Computed values

Al1 B2 Mg2 Rh5 (P4/mbm, #127), nickel atom occupying a rhodium lattice site (4-fold site), 10% Ni / GGA-PBEsol / electronic DOS in a window of about ±0.4 eV centered on the Fermi energy: 0.286 states/eV per atom
CaCrO3 (Pnma) / r²SCAN+rVV10 (remark: not the ground state) / electronic DOS in a window of about ±0.4 eV centered on the Fermi energy: 0.415 states/eV per atom / spin polarization near EF: 100 % / largest on-site spin moment: 1.812 Bohr magnetons; vs observed: ordered moment = 1.09 μB (orthorhombic perovskite, for Cr)
1T-palladium diselenide / r²SCAN / electronic DOS in a window of about ±0.4 eV centered on the Fermi energy: 0.372 states/eV per atom
Pd9 Pt1 Zn2 (P4/mmm, #123) / HSE / electronic DOS in a window of about ±0.4 eV centered on the Fermi energy: 0.767 states/eV per atom
Mg4 Ni1 Rh3 (R-3m, #166), neutral rhodium monovacancy (8-fold site), 32-atom cell / HISS / electronic DOS in a window of about ±0.4 eV centered on the Fermi energy: 0.317 states/eV per atom
W3Mo5 (Pmm2), Cr substituting for Mo (site 4 of 5), 5% Cr / HSE / electronic DOS in a window of about ±0.4 eV centered on the Fermi energy: 0.397 states/eV per atom
Ca2 Se4 Sr1 Y1 (P2/m, #10), neutral calcium monovacancy (site 2 of 2), 32-atom cell / MS0 / electronic DOS in a window of about ±0.4 eV centered on the Fermi energy: 0.204 states/eV per atom
CoPtIr2Ge2Si6 (Pm) / SOGGA / electronic DOS in a window of about ±0.4 eV centered on the Fermi energy: 0.286 states/eV per atom / excess enthalpy over a mechanical mixture of R3m CoIrGeSi3 and R3m PtIrGeSi3: 7.317 meV per atom